DFT results

compound	space group	system	functional	result
Ga2B5N6P	R3m	+2% biaxial strain in the (0001) plane	DFT-PBEsol	density of states within about 0.4 eV of the Fermi level 0.036 states/eV per atom; energy relative to the unstrained cell 9.683 meV/atom; mean in-plane stress, positive in tension 9.758 GPa
Hf2NbSnS8	P2/m, #10	-1% uniaxial strain along [001]	optB88-vdW	density of states within about 0.4 eV of the Fermi level 0.280 states/eV per atom
VSn2PtS8	P2/m, #10	-2.4% uniaxial strain along [100]	OFR2	density of states within about 0.4 eV of the Fermi level 0.294 states/eV per atom; spin polarisation near the Fermi level 55.22 %; largest spin moment on one atom 1.159 μB
CdSiAs2	Pmn21	-	DFT-r2SCAN	density of states within about 0.4 eV of the Fermi level 0.108 states/eV per atom
Ru2NiCuAl2	P4mm, #99	-	rev-vdW-DF2	density of states within about 0.4 eV of the Fermi level 0.858 states/eV per atom
Pd10SeS7	P1, #1	-1% uniaxial strain along [010]	DFT-PBEsol	density of states within about 0.4 eV of the Fermi level 0.424 states/eV per atom; energy relative to the unstrained cell 0.476 meV/atom; uniaxial stress, positive in tension -0.888 GPa
NbPt3S3Se5	P3m1	+2.25% uniaxial strain along [0001]	optB86b-vdW	density of states within about 0.4 eV of the Fermi level 0.311 states/eV per atom
Sn2WMoSe8	P3m1, #156	on the lattice of Sn2WMoS8	DFT (LDA)	density of states within about 0.4 eV of the Fermi level 0.299 states/eV per atom
MgMnCoPt	P-42m, #111	-1% biaxial strain in the (100) plane	DFT-HSE06	density of states within about 0.4 eV of the Fermi level 0.384 states/eV per atom; largest spin moment on one atom 4.260 μB
Au6In5Bi	R32, #155	+4.5% uniaxial strain along [1-100], other dimensions held	DFT-r2SCAN	density of states within about 0.4 eV of the Fermi level 0.371 states/eV per atom; energy relative to the unstrained cell 13.77 meV/atom; uniaxial stress, positive in tension 4.167 GPa
Bi	Pnma, #62	-	DFT-PBEsol	density of states within about 0.4 eV of the Fermi level 0.503 states/eV per atom
ScCu2Zn	P4/mmm, #123	P4/mmm order with 33% unlike pairs	DFT-PBEsol	density of states within about 0.4 eV of the Fermi level 0.571 states/eV per atom; energy relative to the Fm-3m order 89.92 meV/atom
Cu3AgAl3	R3	-	r2SCAN+SOC	density of states within about 0.4 eV of the Fermi level 0.268 states/eV per atom
Y6Rh2Al5InGe4	Amm2, #38	-	DFT-r2SCAN	density of states within about 0.4 eV of the Fermi level 0.292 states/eV per atom
VZnHgGa	Amm2, #38	-	vdW-DF-cx	density of states within about 0.4 eV of the Fermi level 0.612 states/eV per atom
HfTiZr2O2	P1, #1	at 6 GPa	r2SCAN+SOC	density of states within about 0.4 eV of the Fermi level 0.315 states/eV per atom